{"compound": "GeF₂", "space_group": "P2₁2₁2₁", "method": "HSE06@PBE", "calculated band gap [eV]": 5.03}